formula & case & method & remark & result \\
\hline
tetragonal HfO2 (P42/nmc) doped with carbon on 1.56% of the anion sites, charge-balanced by oxygen vacancies on 1.56% of the O sites & Hf32CO62 supercell, cell shape and volume relaxed to zero stress & r2SCAN+rVV10 & the tetragonal cell is distorted, and is tetragonal only on average & effective number of nearest neighbors of Hf 6.5; mean interatomic distance from Hf to its bonded neighbors 2.131 Å; effective number of nearest neighbors of O 3.3; mean interatomic distance from O to its bonded neighbors 2.133 Å; effective number of nearest neighbors of C 4.0; mean interatomic distance from C to its bonded neighbors 2.153 Å \\
antipolar orthorhombic (Pbca) Hf0.5Zr0.5O2 & clamped to the polar phase's (011) plane at +3% biaxial strain, in its own lowest orientation, one quasi-random Hf16Zr16O64 cell & r2SCAN+rVV10 & - & effective number of nearest neighbors of Hf 6.8; mean interatomic distance from Hf to its bonded neighbors 2.159 Å; effective number of nearest neighbors of Zr 6.8; mean interatomic distance from Zr to its bonded neighbors 2.170 Å; effective number of nearest neighbors of O 3.4; mean interatomic distance from O to its bonded neighbors 2.163 Å \\
P21/c Hf0.5Zr0.5O2 with C substituting on 3.12% of anion sites, charge-balanced by O vacancies at 3.12% site concentration & no applied stress, one SQS realization with cell contents Hf16Zr16C2O60 & r2SCAN+rVV10 & - & effective number of nearest neighbors of Hf 6.6; mean interatomic distance from Hf to its bonded neighbors 2.127 Å; effective number of nearest neighbors of Zr 6.5; mean interatomic distance from Zr to its bonded neighbors 2.145 Å; effective number of nearest neighbors of O 3.4; mean interatomic distance from O to its bonded neighbors 2.135 Å \\
polar orthorhombic (Pca21) HfO2 with N on 3.12% of the anion sites and compensating vacancies on 1.56% of the O sites & epitaxially constrained to the polar phase's 0% biaxially strained (001) plane, in its own most stable orientation, Hf32O61N2 cell & r2SCAN+rVV10 & - & effective number of nearest neighbors of Hf 6.7; mean interatomic distance from Hf to its bonded neighbors 2.131 Å; effective number of nearest neighbors of O 3.4; mean interatomic distance from O to its bonded neighbors 2.130 Å; effective number of nearest neighbors of N 3.8; mean interatomic distance from N to its bonded neighbors 2.120 Å \\